DFT results

Compound  Functional  Remark  Result
Te-Sb glass (41 at.% Sb, balance Te)  r2SCAN+rVV10  a learned potential made the glass  mass density (ρ) 5.854 g/cm3; modulus of elasticity in tension 20.221 GPa; CN_avg 2.598; average bond length 2.888 Å; E_form 0.009 eV per atom
silicon sodium lithium oxide glass (Na/(Si+Na+Li) = 0.2, Li/(Si+Na+Li) = 0.18)  r2SCAN+rVV10  a learned potential made the glass  mass density (ρ) 2.31 g/cm3
Co-B-W glass (31 at.% B and 13 at.% W, balance Co)  DFT-r2SCAN  a learned potential made the glass  mass density (ρ) 10.3 g/cm3
amorphous Y62Nb38 oxide  r2SCAN+rVV10  a learned potential made the glass  mass density (ρ) 5.144 g/cm3; modulus of elasticity in tension 105.991 GPa; average cation coordination number 6.373; average bond length 2.197 Å; E_form -3.486 eV per atom